Simulation summary

MoO2Cl2 adsorbed on bare NiO(100), coverage 0.73 per nm², intact / r2SCAN+rVV10 (remark: no Hubbard U) / shortest bond from adsorbate Cl to surface Ni 2.37 Å / shortest bond from adsorbate O to surface Ni 2.03 Å / shortest bond from adsorbate Mo to surface O 2.00 Å / largest change in Mo-Cl bond length on adsorption 0.215 Å / largest change in Mo-O bond length on adsorption 0.057 Å